First-principles data

bare TiN(100) versus amorphous Al2O3 with 7.2 OH per nm², initial uptake of tricarbonyl(cycloheptatriene)molybdenum after the inhibitor butanal (100 Pa; a layer with a one-molecule gap in each cell wherever it stays), precursor at 10 Pa / transition-state theory on rev-vdW-DF2//r²SCAN+rVV10 (no better than guessing on published processes) (remark: this method missed its lab check on sticking probabilities; first steps on ideal surfaces, not a film's selectivity; one patch of a glass that a learned potential made; the slab has a lower form; this approach missed its lab check on selectivity; uptake on Al2O3 is rough; uptake on TiN(100) is rough) / log10(rate on TiN(100) / rate on Al$_{2}$O$_{3}$) at 350 °C -10.3